- BeZnSi2P4 (space group Ama2, No. 40): DFT (r2SCAN) atomic volume 17.9 Å3/atom
- Mg2Cd2HgS5 (space group P1, No. 1), Au at the Mg position (site 2 of 2), 1 in 6: DFT (PBEsol) computed widest gap in the density of states around EF 0.794 eV, computed energy gap between occupied and unoccupied states 0.000 eV
- VMo2TaS8 (space group P3m1, No. 156), neutral antisite Ta on the Mo sublattice (site 2 of 2), 36-atom cell, from the pure elements: r²SCAN+D3(BJ) formation energy E_f -0.62 eV
- VMo (space group Fd-3m), (311) surface, 11.0 Å film: DFT (r2SCAN) work function Φ 3.72 eV
- SnPt2O6, neutral vacancy on the Pt sublattice in a sheet, 27-atom cell: DFT (PBEsol) (remark: doubtful) conduction band minimum below the vacuum level 7.45 eV
- MgGa2HfO6 (space group R3, No. 146), neutral antisite Mg on the Ga sublattice (site 1 of 2), 40-atom cell: DFT (r2SCAN) total magnetic moment per cell 1 μ_B, largest single-site spin moment (m_max) 0.114 μ_B
- AlTaO4 (space group P2/c, No. 13): DFT (PBEsol) Hill-averaged shear modulus GH 105.8 GPa, aggregate Young's modulus Y (VRH) 273.8 GPa, Voigt-Reuss-Hill Poisson ratio ν_VRH 0.294, longitudinal acoustic velocity (polycrystalline average) 6.961 km s⁻¹, polycrystalline shear wave velocity 3.762 km s⁻¹, θD^el 578.9 K
- In5GaP4As2 (space group P-4m2, No. 115), Mg at the In position (next to 2 As and 2 P), 1 in 10: rMS-RPBEl (remark: doubtful: it includes the strain energy of another functional's geometry) substitution energy 0.03 eV
- Y3Sc4N7 (space group R-3m, No. 166), neutral antisite Sc on the Y sublattice (site 2 of 2), 42-atom cell: hybrid DFT (HSE06) computed widest gap in the density of states around EF 0.931 eV, computed energy gap between occupied and unoccupied states 0.931 eV
- Y3ScAl4 (space group P4/mmm, No. 123), (110)-oriented surface, 12.4 Å film: PET-OMat-S (machine-learned potential) surface formation energy 1.11 J/m^2
- Ti9In3O2 (space group P-3m1, No. 164), neutral antisite In on the Ti sublattice (13-fold site), 28-atom cell: hybrid DFT (HSE06) DOS near EF (about ±0.4 eV) 0.572 states/eV per atom
- FeCoPt3Ni4 (space group Cm, No. 8): r²SCAN+rVV10 magnetization M 1.03 μ_B/atom
- Sr3Hf2O7 (space group Ccce, No. 68), S at the O position (site 2 of 3), 1 in 14: DFT (PBEsol) computed widest gap in the density of states around EF 3.860 eV, computed energy gap between occupied and unoccupied states 3.860 eV
- Ag8Cu, thin film exposing the (100) face, about 9 Å thick ({731} on the underlying cubic axes), with Zn for the outermost Ag: BEEF-vdW DOS near EF (about ±0.2 eV) 0.284 states/eV per atom
- MoPt2Cu (space group P4/mmm, No. 123): DFT (PBEsol) θD^el 376.2 K
- RbAuS2 (space group P4/mbm, No. 127): hybrid DFT (HSE06) Hill-averaged shear modulus GH 12.25 GPa, aggregate Young's modulus Y (VRH) 31.52 GPa, C11 32.89 GPa, C12 13.31 GPa, C13 9.91 GPa, C33 115.3 GPa